{"compound": "Cs2Mg2W3O12 (cesium magnesium tungsten oxide)", "space_group": "P213", "method": "r²SCAN", "nearest neighbours (W–O) [Å]": 1.77, "nearest neighbours (Mg–O) [Å]": 2.07, "nearest neighbours (Cs–O) [Å]": 3.14}